Simulation summary

r2SCAN+rVV10 gives wurtzite Al0.67Sc0.33N co-doped with Ca (4.17% of cation sites) and Si (4.17% of cation sites) (cell and ions relaxed to zero stress, one Al28Sc16Si2Ca2N48 SQS cell, single ferroelectric domain) (remark: not checked against measurements) a piezoelectric constant e33 of 2.37 C/m2, a piezoelectric constant e31 of -0.66 C/m2, a piezoelectric constant e15 of -0.29 C/m2 and an effective thin-film piezoelectric coefficient e31,f of -2.17 C/m2.